Simulation summary

CaCuIn in P-62m | r2SCAN | wavelength (dip in reflectance): 400 nm | reflectance (dip in reflectance): 46 %
Mg4Rh2GeSi in P-6m2 | r2SCAN | mean Bader charge (Mg): 1.53 e | mean Bader charge (Rh): -2.60 e | mean Bader charge (Ge): -0.55 e | mean Bader charge (Si): -0.38 e
Sr3RhIn3Sn2 in P-62m | HSE06 | calculated band gap: 0.00 eV
Zn6Pt5Ir in P2/m, #10 | r2SCAN | energy of formation: -0.55 eV/atom